Simulation summary

## InMg5(10-10) slab in P-62m, #189, t_film = 9.6 Å
DFT (PBEsol) results
E_vac − EF: 3.55 eV

## CdMg2(001) slab in Cmcm, #63, t_film = 5.0 Å
DFT (PBE) results
surface energy: 0.55 J/m^2